DFT results

HSE06 run on Hf₂ZrCo₃ (P4/mmm, tetragonal) finished: calculated bandgap = 0.00 eV
HSE12 run on Nb8Si (I4/mmm) finished: calculated bandgap = 0.00 eV